* Y18O18(CN2)6Te2Se [P-31m]: DFT-r2SCAN ΔE_f -2.61 eV atom⁻¹
* Hf6RhGa2 [P-62m, hexagonal]: DFT-r2SCAN ΔE_f -0.50 eV atom⁻¹
* LaTh3CN3 [Pm-3m, cubic]: HSEsol ΔE_f -1.36 eV atom⁻¹
* Th6Zn3Ga2Al2Si7 [P3m1, trigonal]: DFT-r2SCAN ΔE_f -0.56 eV atom⁻¹
* Bi3SBr7 [P3m1, trigonal]: r2SCAN+D4 ΔE_f -0.77 eV atom⁻¹
* Na2B4N5H [Pnma, orthorhombic]: DFT-r2SCAN ΔE_f -1.01 eV atom⁻¹
* PaVO5 [P21/c]: DFT-r2SCAN ΔE_f -3.20 eV atom⁻¹
* CsY2Hf3N6 [P-3m1, trigonal]: DFT-r2SCAN ΔE_f -1.73 eV atom⁻¹
* NaSrAlH2F4 [P3]: r2SCAN+rVV10 ΔE_f -2.70 eV atom⁻¹
* HgS8 [P1, triclinic], spin polarization neglected: r2SCAN+rVV10 ΔE_f 0.09 eV atom⁻¹
* RbLaSiO4 [Pnma]: DFT-r2SCAN ΔE_f -3.15 eV atom⁻¹
* Hf3Ir2CuInSb2 [Imm2, orthorhombic]: DFT-PBEsol ΔE_f -0.64 eV atom⁻¹